{"formula": "cubic perovskite CsHgF₃", "case": "under biaxial strain of +1.2% in the (001) plane", "xc": "RPBE", "theoretical smallest direct gap [eV]": 2.244}